DFT results

According to r2SCAN ΔSCF on r2SCAN+rVV10 geometries, an O atom (in H5O3Si2; bonded to H and O; accepting an H bond from O, donating an H bond to O) of the adsorbed product of the step O-SiH2(SiH3)* + O3 → O-SiH(SiH3)(OOOH)* (earlier: Si3H8 binds at O-H and loses SiH3 as SiH4) on (101) surface of α-cristobalite SiO$_{2}$ with a single-silanol density of 4.9 nm⁻² (adsorbate coverage of 0.61 per nm²) (remark: its lab check passed, but had no case like this; the product may have lower forms; less sure, as electrons probably drifted into a level that the hole pulls down) has an O 1s binding energy (referenced to the vacuum level of the adsorbate-free surface, calibrated to one measured line) of 539.39 eV, an O 1s binding energy shift relative to the substrate peak of 1.42 eV and an O 1s final-state shift vs. the substrate line of -0.18 eV.
According to PBEsol ΔSCF on r2SCAN+rVV10 geometries, a surface O atom (bonded to 2 Hf, and to Hf of the adsorbate; 0.5 Å below the adsorbate-free surface's top heavy atom; one of 3 alike) beside the adsorbed product of the step O-H* + O-HfCl3* → (O)2HfCl2* + HCl (earlier: HfCl4 binds at O-H and loses Cl as HCl) on hydroxylated m-HfO$_{2}$(001) slab with 7.6 bridge-bonded OH per nm² of surface (adsorbate coverage of 0.95 per nm²) (remark: its lab check passed, but had no case like this; the product may have lower forms) has an O 1s binding energy (referenced to the vacuum level of the adsorbate-free surface, calibrated to one measured line) of 535.64 eV and an O 1s binding energy shift relative to the substrate peak of 0.23 eV.
At the PBEsol ΔSCF on r2SCAN+rVV10 geometries level, a surface O atom (bonded to 2 Zr, and to Si of the adsorbate; 0.1 Å above the adsorbate-free surface's top heavy atom) beside intact adsorbed SiF4 on clean (-111)-oriented monoclinic ZrO$_{2}$ surface (adsorbate coverage of 0.75 per nm²) (remark: its lab check passed, but had no case like this; at best metastable, as a reacted form is lower) shows an O 1s binding energy (referenced to the vacuum level of the adsorbate-free surface, calibrated to one measured line) of 536.11 eV and an O 1s binding energy shift relative to the substrate peak of 0.77 eV.